Computed values

| Crystal | Symmetry | Case | Functional | Remark | Formation energy [eV/atom] |
|---|---|---|---|---|---|
| Mo2Ru7Co3 | Pm | - | HSE | doubtful: it includes the strain energy of another functional's geometry | 0.1 |
| Ta2MoS6 | - | sheet | r²SCAN | - | -1.1 |
| Ti5Ge | P-62m | - | GGA-PBEsol | - | -0.3 |
| ZrWSe4 | P2/m | - | SG4 | doubtful: it includes the strain energy of another functional's geometry | -0.8 |
| TiFe5 | F-43m | - | GGA-PBEsol | - | -0.1 |
| TeSbCl | P3m1 | - | RPA@r2SCAN | - | -0.5 |
| NiPtIn3 | P2/m | - | GGA-PBEsol | - | -0.3 |
| RbScGaF7 | Immm | - | r²SCAN | - | -3.5 |
| MnFe5Co2 | I4/mmm | - | PET-OMat-S (machine-learned potential) | - | 0.0 |
| Fe2Al3Ga | C2 | - | WC | - | -0.3 |
| IrPt3 | P4/nmm | - | GGA-PBEsol | - | 0.0 |
| Pb3SnZnTe5 | R3m | - | PET-OMat-S (machine-learned potential) | - | -0.3 |
| Ta2MnIn | P4/mmm | - | r²SCAN | - | 0.1 |
| Au3AgIn3Bi2 | C2221 | - | BLYP | doubtful: it includes the strain energy of another functional's geometry | 0.0 |
| HfNb2WC4 | R3m | - | HSE | - | -0.6 |
| Sr2Rh2Ni | Immm | - | PET-OMat-S (machine-learned potential) | - | -0.2 |